DFT results

We ran r²SCAN on the BaRh$_{2}$In$_{5}$ (010) surface (Immm, orthorhombic) (thickness t = 15.6 Å) and found that its γ$_{surf}$ is 0.9 J m⁻².

We ran LDA on the Y$_{2}$RhNiAl (100) surface (Imm2, orthorhombic) (thickness t = 8.2 Å) (remark: doubtful: it includes the strain energy of another functional's geometry) and found that its γ$_{surf}$ is 1.6 J m⁻².

When the ZrCoGe (001) surface (Pnma, orthorhombic) (thickness t = 3.6 Å) is calculated with PBEsol, the γ$_{surf}$ is 2.3 J m⁻².

When the RhCoP (100) surface (P4/nmm, tetragonal) (thickness t = 14.0 Å) is calculated with r2SCAN+rVV10, the γ$_{surf}$ is 2.5 J m⁻².

When the (100) surface of In2GaAs2Sb (I-4m2) (8.6 Å film) is calculated with HSE06 (remark: doubtful: it includes the strain energy of another functional's geometry), the γ$_{surf}$ is 0.5 J m⁻².

When the (11$\bar{2}$0) face of NiTe (nickel monotelluride) (R3m, rhombohedral) (thickness t = 10.3 Å) is calculated with PBEsol, the γ$_{surf}$ is 0.7 J m⁻².

When the AgAsS (001) surface (Pnma, orthorhombic) (thickness t = 8.9 Å) is calculated with PBEsol, the γ$_{surf}$ is 0.8 J m⁻².

We ran HISS on the Zr$_{4}$Ag (101) surface (I4/mmm, tetragonal) (thickness t = 9.4 Å) (remark: doubtful: it includes the strain energy of another functional's geometry) and found that its γ$_{surf}$ is 1.8 J m⁻².

We ran HSE06 on the Zr$_{5}$Fe$_{4}$Rh (110) surface (P4/mmm, tetragonal) (thickness t = 4.5 Å) (remark: doubtful: it includes the strain energy of another functional's geometry) and found that its γ$_{surf}$ is 1.5 J m⁻².

We ran BEEF-vdW on the AgSn$_{4}$Se$_{5}$ (110) surface (I4/m, tetragonal) (thickness t = 6.5 Å) (remark: doubtful: it includes the strain energy of another functional's geometry) and found that its γ$_{surf}$ is 0.3 J m⁻².

We ran PET-OMAD-S (machine-learned potential) on the CuPtSb (001) surface (Cmce, orthorhombic) (thickness t = 6.4 Å) and found that its γ$_{surf}$ is 1.4 J m⁻².

We ran LDA on the ordered Ba$_{0.5}$Sr$_{0.5}$Te (110) surface (P4/mmm, tetragonal) (thickness t = 10.2 Å) (remark: doubtful: it includes the strain energy of another functional's geometry) and found that its γ$_{surf}$ is 0.4 J m⁻².

When the orthorhombic silver indium diselenide (100) surface (thickness t = 11.0 Å) is calculated with PBEsol, the γ$_{surf}$ is 0.3 J m⁻².

We ran r2SCAN+SOC on the MgSn$_{2}$Sb$_{2}$ (010) surface (Cmc2$_{1}$, orthorhombic) (thickness t = 8.6 Å) (remark: doubtful: it includes the strain energy of another functional's geometry) and found that its γ$_{surf}$ is 0.2 J m⁻².

We ran HSE06 on the ZrRhCuIn (110) surface (F$\bar{4}$3m, cubic) (thickness t = 11.3 Å) (remark: doubtful: it includes the strain energy of another functional's geometry) and found that its γ$_{surf}$ is 1.5 J m⁻².

We ran r2SCAN+SOC on the K$_{2}$AgVS$_{4}$ (010) surface (Fddd, orthorhombic) (thickness t = 16.1 Å) (remark: doubtful: it includes the strain energy of another functional's geometry) and found that its γ$_{surf}$ is 0.3 J m⁻².

When the Zn$_{2}$CdS$_{3}$ (110) surface (Cmc2$_{1}$, orthorhombic) (thickness t = 5.8 Å) is calculated with LDA (remark: doubtful: it includes the strain energy of another functional's geometry), the γ$_{surf}$ is 0.6 J m⁻².

We ran r²SCAN on the Mn$_{2}$Fe$_{3}$Ni$_{2}$ (100) surface (C2/m, monoclinic) (thickness t = 4.9 Å) (remark: not the ground state; doubtful: it includes the strain energy of another functional's geometry) and found that its γ$_{surf}$ is 2.1 J m⁻².

We ran HSE06 on the (11-20) surface of SrPuO4 (R-3m) (3.9 Å film) (remark: doubtful: it includes the strain energy of another functional's geometry) and found that its γ$_{surf}$ is 0.3 J m⁻².

We ran MEAM (force field) on the (10-10) surface of ZrCu3 (P63/mmc) (9.7 Å film) and found that its γ$_{surf}$ is 1.9 J m⁻².

When the BeCd$_{2}$O$_{3}$ (110) surface (Cmc2$_{1}$, orthorhombic) (thickness t = 5.0 Å) is calculated with SevenNet-l3i5 (machine-learned potential), the γ$_{surf}$ is 1.1 J m⁻².

We ran PBEsol on the Pt$_{4}$Au$_{5}$ (110) surface (I4/mmm, tetragonal) (thickness t = 12.1 Å) and found that its γ$_{surf}$ is 1.9 J m⁻².

When the (100) surface of LuCo2Ge2 (I4/mmm) (3.9 Å film) is calculated with LDA (remark: doubtful: it includes the strain energy of another functional's geometry), the γ$_{surf}$ is 1.9 J m⁻².

When the (11-20) surface of CoPdNi4 (P3m1) (7.6 Å film) is calculated with SevenNet-0 (machine-learned potential), the γ$_{surf}$ is 1.8 J m⁻².

When the Au$_{4}$CuGa (010) surface (Cmmm, orthorhombic) (thickness t = 5.4 Å) is calculated with r²SCAN, the γ$_{surf}$ is 0.9 J m⁻².

When the (10-10) surface of ZnSnF6 (R-3) (7.6 Å film) is calculated with HSE06 (remark: doubtful: it includes the strain energy of another functional's geometry), the γ$_{surf}$ is 0.7 J m⁻².

We ran HSE06 on the (010) surface of K2CdSbH (P21/m) (4.8 Å film) and found that its γ$_{surf}$ is 0.3 J m⁻².

When the Hf$_{3}$Nb$_{2}$C$_{3}$N$_{2}$ (001) surface (I4/mmm, tetragonal) (thickness t = 11.3 Å) is calculated with r²SCAN, the γ$_{surf}$ is 2.2 J m⁻².

We ran HSE03 on the Mn$_{3}$Pt$_{2}$Ni$_{5}$ (110) surface (Pmmm, orthorhombic) (thickness t = 6.3 Å) (remark: doubtful: it includes the strain energy of another functional's geometry) and found that its γ$_{surf}$ is 1.5 J m⁻².

We ran r2SCAN+D4 on the ordered In$_{0.75}$Al$_{0.25}$P (11$\bar{2}$0) surface (R$\bar{3}$m, rhombohedral) (thickness t = 5.7 Å) and found that its γ$_{surf}$ is 1.0 J m⁻².

We ran r²SCAN on the HfAsP (100) surface (P4/nmm, tetragonal) (thickness t = 3.6 Å) and found that its γ$_{surf}$ is 0.8 J m⁻².

When the Ca$_{5}$Ga (110) surface (P4/mmm, tetragonal) (thickness t = 7.9 Å) is calculated with vdW-DF3-opt2 (remark: doubtful: it includes the strain energy of another functional's geometry), the γ$_{surf}$ is 0.6 J m⁻².